ZnSiN2 (space group R3m) was studied in PBE, where its elastic stiffness c13 equals 80.72 GPa, its elastic stiffness c33 equals 340.4 GPa and its elastic stiffness c44 equals 75.60 GPa. Within HSE06@PBE, the (001) surface of ZrGeO4 (space group I41/a) (7.9 Å film) is found to have a computed smallest valence-to-conduction band gap at the same k-point of 5.936 eV. Within HSE06, a free-standing 2D crystal of CdMnCl4 (space group P2/m) (1 layer) is found to have a max. atomic spin moment m_s of 4.579 μ_B. Within PBEsol, the neutral H_i defect in Na2Cu2TeO6 (space group C2/m) (33-atom cell) is found to have a cell spin magnetic moment of 1 μ_B and a max. atomic spin moment m_s of 0.541 μ_B. The neutral C_N defect (next to 6 Mo) in TiMoCN (space group P3m1) (32-atom cell, from the pure elements) was studied in PBEsol, where its defect formation energy equals 1.23 eV. Within LDA, Ag3Zn3CdSn (space group Pmm2) is found to have an electronic density of states near the Fermi level (within about 0.4 eV) of 0.291 states/eV per atom. The neutral Si_Sn defect in Si2GeSn (space group P3m1) (36-atom cell, from the pure elements) was studied in PBEsol, where its defect formation energy equals -0.34 eV. Within PBE, Cd4HgS5 (space group Cm) is found to have a length of lattice vector a of 7.290 angstrom, a b-axis length of 4.208 angstrom and a unit-cell edge length c of 17.33 angstrom. Within PBE, the MoSi2-type Au2Al(110) surface (9.4 Å film) (remark: doubtful: it includes the strain energy of another functional's geometry) is found to have a surface formation energy of 0.71 J m-2. the SnGe(11-20) surface (space group R-3m) (6.6 Å film, hydrogen-capped) was studied in r2SCAN, where its ionization potential equals 4.85 eV. A neutral N vacancy in In2AlNAs2 (space group Imm2) (30-atom cell) was studied in LDA, where its electronic density of states near the Fermi level (within about 0.4 eV) equals 0.166 states/eV per atom. Within PBEsol, the neutral V_Sn defect (next to 6 Te) in Sn3SeTe2 (space group P-3m1) (24-atom cell) is found to have a mean outward relaxation of the nearest neighbours around the defect of -0.062 angstrom and a largest host-atom relaxation distance of 0.193 angstrom. In the lab, Ni (Fm-3m) shows a saturation moment per atom of 0.6 μB (bulk value). Within PBE, Ni (space group I4/mmm) is found to have a magnetization M of 0.63 μ_B/atom. Experiment gives MgO (Fm-3m) an ionisation energy of 6.7 eV (MIES). Within RPBE+D3, the rock-salt MgO(110) surface (7.4 Å film) is found to have an ionization potential of 4.49 eV. A (110) surface slab of BP (about 10 Å thick, with Sb for the outermost P) was studied in PBEsol, where its E_vac − E_F equals 4.05 eV. Na2Cd3Se4 (space group P-43m) was studied in LDA (remark: doubtful: it includes the strain energy of another functional's geometry), where its formation energy per atom equals -0.68 eV per atom.